Computed values

Within HSE06, monoclinic Mo$_5$W (No. 12) is found to have a mean atomic volume of 15.5 Å^3/atom.
orthorhombic Al$_3$P$_2$As (No. 31) was studied in PBEsol, where its heat of formation equals -0.52 eV atom⁻¹.
cubic AlMgIrTi (No. 216) was studied in r2SCAN, where its density equals 8.067 g/cc, its mean nearest-neighbor separation equals 2.691 Å, its length of lattice vector a equals 6.214 Å and its avg. NN distance at the Mg site (8 neighbors) equals 2.691 Å.
tetragonal Ga$_2$PtPdCa (No. 119) (fixed CaPdCuGa$_2$ cell) was studied in HSE06, where its calculated bandgap equals 0.00 eV.